First-principles data

compound; method; Ti-H bond length within the adsorbate [Å]
Ti(CH2)(ads) on the mixed Si–Ti termination of C54-TiSi2(131) (unit cell edges a < b < c); rev-vdW-DF2; 2.10